ωB97M-V//ωB97X-D3(BJ) predicts that the gas-phase abstraction Nb((CH3)3CN)(N(CH3)2)3 + OH → Nb(CH3C(CH2)(CH3)N)(N(CH3)2)3 + H2O (remark: this method missed its lab check on transition metals' reaction enthalpies) has an enthalpy change from reactants to products at 298 K of -55.5 kJ/mol, a reaction free energy ΔG at 100 °C and 1 bar of -67.4 kJ/mol, a reaction free energy ΔG at 200 °C and 1 bar of -70.4 kJ/mol, a reaction free energy ΔG at 300 °C and 1 bar of -73.4 kJ/mol and a reaction free energy ΔG at 400 °C and 1 bar of -76.5 kJ/mol. r2SCAN-D4//ωB97X-D3(BJ) predicts that the gas-phase ligand exchange SnCl2 + Al(N(CH3)2)3 → Sn(N(CH3)2)Cl + Al(N(CH3)2)2Cl (remark: not checked against measurements) has an enthalpy change from reactants to products at 298 K of -13.6 kJ/mol. PBE0-D3(BJ)//ωB97X-D3(BJ) predicts that the gas-phase protolysis RuCp2 + HBr → RuCpBr + CpH (remark: the same calculation in ωB97M-V missed its lab check on transition metals' reaction enthalpies) has an enthalpy change from reactants to products at 298 K of 178.1 kJ/mol. ωB97M-V//ωB97X-D3(BJ) predicts that the gas-phase abstraction Zr(N(CH3)2)4 + CH3 → Zr(CH3NCH2)(N(CH3)2)3 + CH4 (remark: this method missed its lab check on transition metals' reaction enthalpies) has an enthalpy change from reactants to products at 298 K of -73.8 kJ/mol, a reaction free energy ΔG at 100 °C and 1 bar of -71.4 kJ/mol, a reaction free energy ΔG at 200 °C and 1 bar of -71.2 kJ/mol, a reaction free energy ΔG at 300 °C and 1 bar of -71.0 kJ/mol and a reaction free energy ΔG at 400 °C and 1 bar of -70.9 kJ/mol. PW6B95-D3(BJ)//ωB97X-D3(BJ) predicts that the gas-phase abstraction Rh(EtCp)(CO)2 + Cl → Rh(cyclo[C(CH2CH2)CHCHCHCH])(CO)2 + HCl (remark: the same calculation in ωB97M-V missed its lab check on transition metals' reaction enthalpies) has an enthalpy change from reactants to products at 298 K of -8.1 kJ/mol. PW6B95-D3(BJ)//ωB97X-D3(BJ) gives the formation of NiCl and GeH3Cl from NiCl2 and GeH3 via gas-phase abstraction (remark: the same calculation in ωB97M-V missed its lab check on transition metals' reaction enthalpies) an enthalpy change from reactants to products at 298 K of -57.7 kJ/mol. PW6B95-D3(BJ)//ωB97X-D3(BJ) predicts that the gas-phase reaction Cu(acac) + CH4 → CuH(acac)(CH3) (acac: acetylacetonate) (remark: the same calculation in ωB97M-V missed its lab check on transition metals' reaction enthalpies; a species has a lower, rearranged form; a species is a high-lying triplet, not what would really form) has an enthalpy change from reactants to products at 298 K of 258.7 kJ/mol. PW6B95-D3(BJ)//ωB97X-D3(BJ) gives the gas-phase oxidative addition Rh(EtCp)(CO) + CH3OH → RhH(CH3O)(EtCp)(CO) (remark: the same calculation in ωB97M-V missed its lab check on transition metals' reaction enthalpies) an enthalpy change from reactants to products at 298 K of -51.1 kJ/mol.